First-principles data

PBE0-D3(BJ) on r2SCAN+rVV10 geometries predicts that the reaction Si-CH3 + H2S → Si-SH + CH4 of one molecule with one Si-CH3 bond in organosilicate glass (SiCOH) with one methyl group to each Si (modelled as Si22C22O33H66) (at one 1.84 Å bond picked as typical, with the attacked Si bonded to O at 1.62, O at 1.63, O at 1.63 and C at 1.84 Å, and the leaving C to 3 H and 1 Si at angles of 111°, 111° and 111° to the bond) (remark: the glass is a bond-switching model) has a theoretical gap of the cell at Γ (before the molecule comes) of 7.65 eV, a theoretical gap of the cell at Γ (with the molecule beside it, before it reacts) of 6.79 eV, a theoretical gap of the cell at Γ (at the transition state) of 6.01 eV and a theoretical gap of the cell at Γ (in the product) of 7.07 eV.
HSE06 ΔSCF on r2SCAN+rVV10 geometries predicts that a surface Ga atom (bonded to 4 N, and to Ga of the adsorbate; 1.1 Å below the adsorbate-free surface's top heavy atom) beside reacted GaMe3 (split into CH3Ga (on Ga and N) and 2 × CH3 (on Ga)) on clean (10-10) surface of GaN (adsorbed at a surface density of 1.01 × 10¹⁴ per cm²) (remark: its lab check passed, but had no case like this; other products may be lower) has a core-level Ga 2p3/2 binding-energy shift (relative to the substrate's own line) of 0.16 eV.
G0W0@ωB97X-D3(BJ)//ωB97X-D3(BJ) predicts that gaseous Cu(OH)(dmap) (name: (1-dimethylamino-2-propoxo)(hydroxo)copper) (remark: not checked against measurements) has a binding energy of occupied level 25 (counted from the highest, with levels of like energy grouped) of 14.0 eV, a binding energy of occupied level 26 (counted from the highest, with levels of like energy grouped) of 14.1 eV, a binding energy of occupied level 27 (counted from the highest, with levels of like energy grouped) of 14.5 eV, a binding energy of occupied level 28 (counted from the highest, with levels of like energy grouped) of 14.5 eV, a binding energy of occupied level 29 (counted from the highest, with levels of like energy grouped) of 14.8 eV and a binding energy of occupied level 30 (counted from the highest, with levels of like energy grouped) of 14.9 eV.
r²SCAN predicts that a substitutional tin impurity at the zinc site (SnZn) in zinc telluride (lowest-energy configuration for each charge state) (remark: not checked against measurements) has a relaxation volume (charge +2, Fermi level at the valence band top) of 26.5 Å³, a relaxation volume (charge +2, Fermi level at the conduction band bottom) of 58.8 Å³, a slope of the formation energy with tensile biaxial strain in the (001) plane (charge +2, Fermi level at the valence band top) of -75 meV/% and a slope of the formation energy with tensile strain under uniaxial stress along [110] (charge +2, Fermi level at the valence band top) of -37 meV/%.
PBEsol predicts that argon at the coincidence interface joining Cu(111) to bcc Ta(110) (A = 0.78 nm² per solute, coincidence lattice of 14:10 surface meshes, azimuthal rotation 10.2°, Ta strained by 3.1% and -2.7%) (remark: the same calculation in r2SCAN missed its lab check; an idealized interface, with no sites tried inside the Ta; the conductor would break within itself first) has a Rice-Wang change in the work of separation per solute atom (negative if embrittling) (solute on the Ta fracture surface) of -5.31 eV.
HISS gives a missing oxygen atom with 2 added hydrogen atoms near the GaN(0001)/Al2O3 interface (1.1 Å from the Ga-face GaN (0001) interface (interface 1) into the amorphous Al2O3) (remark: one site in one model; the same calculation in HSE06 missed its lab check) a transition level above valence band of GaN (+2/0) of 2.74 eV.
HSE06 gives a silicon-on-carbon antisite next to a silicon-on-carbon antisite (SiC–SiC) in 4H-carborundum (4H polytype, charge +1, spin 1/2, on the hexagonal site of C and the hexagonal site of C, about Cs symmetry, nucleus: Si with 4 C at 1.86 to 1.89 Å, 3.75 Å from the atom with the most spin, mean of 2 alike) a net spin on the atom (in its Voronoi cell) of 0.004 electrons, a net p spin on the atom (in its PAW sphere) of 0.001 electrons and a net d spin on the atom (in its PAW sphere) of 0.002 electrons.
HSE06 ΔSCF on r2SCAN+rVV10 geometries gives a surface Si atom (bonded to 3 Si, and to C of the adsorbate; 1.9 Å below the adsorbate-free surface's top heavy atom) beside reacted C2H4 (turned into C3H7 (with CH3 from the slab, on Si)) on CH3-terminated Si(111) (one CH3 per surface Si atom) (adsorbed at a surface density of 0.87 × 10¹⁴ per cm²) (remark: other products may be lower) a core-level Si 2p3/2 binding energy (from the vacuum level of the adsorbate-free surface, calibrated to one measured line) of 103.37 eV and a core-level Si 2p3/2 binding-energy shift (relative to the substrate's own line) of 0.23 eV.
r²SCAN gives a Ga atom (bonded to 4 O; 3.10 Å from the defect) at interstitial H (charge +1; as a hydroxyl; nearest metals Ga at 2.3 Å, Ga at 2.8 Å, Ga at 2.9 Å, Zn at 2.9 Å and Ga at 3.1 Å) in a-GaZnO (Ga:Zn = 5:1) (remark: not checked against measurements; a learned potential made the glass; without the cell's charged background, about 0.2 eV higher per unit of positive charge; with the core hole its sign may differ) an initial-state Ga 1s binding-energy shift (relative to its element's mean in the defect-free film) of 0.28 eV and an initial-state Ga 1s binding-energy shift (relative to the same atom without the defect) of 0.04 eV.
r²SCAN predicts that a substitutional phosphorus impurity at the nitrogen site (PN) in aluminium nitride (net spin moment: 0 μB for charge +4, 1 μB for charge +3) (remark: it has rearranged away from the named sites; the same atoms are lower as another defect; an unsure charge correction; one vibration describes it poorly; one charge would lose its carrier to a band; such barriers missed their lab check, and real ones can be far lower) has a classical capture barrier from the configuration-coordinate curves (hole capture at charge +3) of 1.12 eV.
DD-r2SCAN predicts that interstitial H next to interstitial O in bixbyite In2O3 (Ia-3) (net spin 0 μB at charge +1 and 1 μB at charge 0, in a metastable form at charge +1) (remark: a lower electronic state was found; one charge is never the lowest (negative U); such values missed their lab check) has a relaxation energy (charge +1, from the geometry of charge 0) of 2.78 eV.
r2SCAN+rVV10//rev-vdW-DF2 predicts that SiHCl3* → SiHCl2* + Cl*, Ni/Si-terminated NiSi(111), 1.3 iPr-amd nm⁻² precoverage (1.54 nm² cell, iPr-amd: N,N'-diisopropylacetamidinate) (remark: not checked against measurements) has a reaction energy (each species adsorbed separately) of -1.51 eV.
DD-PBE0 on HSE06 geometries gives a substitutional magnesium impurity at the zirconium site next to a substitutional chlorine impurity at the oxygen site (MgZr–ClO) in monoclinic zirconium(IV) oxide (charge -2, spin 1/2, on the O site with 3 Zr at a mean 2.09 Å, about C1 symmetry, nucleus: Zr with 6 O at 2.12 to 2.29 Å and 1 Cl at 2.48 Å, with the most spin) (remark: hardly checked against measurements for such a metal; much of the isotropic part may be the PAW potential's error; the isotropic part is numerically unsure by about 3 MHz; the orbital term is left out, and may be large; the isotropic part lacks core polarization) an isotropic ⁹¹Zr hyperfine coupling a of 61.2 MHz.
LAK ΔSCF on r2SCAN geometries predicts that the O atom (of those within 4 Å) whose 1s level changes most at an O vacancy holding one H (charge -1; with two electrons trapped on metals) in amorphous Ga2O3 (a-Ga2O3) (remark: not checked against measurements; a learned potential made the glass; without the cell's charged background, about 0.2 eV higher per unit of positive charge; some sites aren't minima in HSE06; some sites include a lasting rearrangement of the glass) has a core-level O 1s binding-energy shift (relative to its element's mean in the defect-free film, mean over 27 sites) of -0.35 eV, a core-level O 1s binding-energy shift (relative to its element's mean in the defect-free film, lowest of 27 sites) of -1.17 eV, a core-level O 1s binding-energy shift (relative to its element's mean in the defect-free film, highest of 27 sites) of 0.66 eV, a core-level O 1s binding-energy shift (relative to its element's mean in the defect-free film, mean over the 4 sites where it's bonded to 2 Ga) of -0.77 eV and a core-level O 1s binding-energy shift (relative to its element's mean in the defect-free film, mean over the 22 sites where it's bonded to 3 Ga) of -0.32 eV.
HSE06 predicts that a substitutional lutetium impurity at the hafnium site next to a substitutional carbon impurity at the oxygen site (LuHf–CO) in m-hafnium(IV) oxide (charge +2, spin 1/2, on the O site with 3 Hf at a mean 2.08 Å, about C1 symmetry, nucleus: Hf with 6 O at 2.06 to 2.22 Å and 1 C at 2.30 Å, 2.3 Å from the atom with the most spin) has a net spin on the atom (in its Voronoi cell) of 0.097 electrons, a net s spin on the atom (in its PAW sphere) of 0.001 electrons, a net p spin on the atom (in its PAW sphere) of 0.006 electrons and a net d spin on the atom (in its PAW sphere) of 0.082 electrons.
PBE0-D3(BJ)//ωB97X-D3(BJ) predicts that the gas-phase dissociative ionization e⁻ + PtMe2(PMe3) → PtMe2 + PMe3⁺ + 2 e⁻ (remark: not checked against measurements) has a thermochemical threshold energy at 0 K of 9.41 eV.